First-principles data

Formula & Case & Method & Remark & Common logarithm of the net per-site reaction rate in s⁻¹ at 250 °C, competition from other reactions ignored & Common logarithm of the net per-site reaction rate in s⁻¹ at 400 °C, competition from other reactions ignored & Common logarithm of the net per-site reaction rate in s⁻¹ at 550 °C, competition from other reactions ignored \\
\hline
clean Ru(0001) & reaction TiBr4 → TiBr4* (between the inhibitors) at a full inhibitor layer of (dimethylamino)trimethylsilane (bound by SiMe3(NMe2) → SiC5H14N* + ½ H2; 1.9 per nm²), A = 1.57 nm², P = 10 Pa & transition-state theory on rev-vdW-DF2//r2SCAN+rVV10 & not checked against measurements; from a constrained structure, not a true saddle; other bonds change too; the adsorbed precursor is ionized, so this holds only at about one per cell; the inhibitors move aside, over an unknown barrier; the product can fall back, so it assumes a further step that takes 1 s; the top may be a constrained point on the way into the layer; with estimated vibrations & 3.8 & 2.3 & -0.5 \\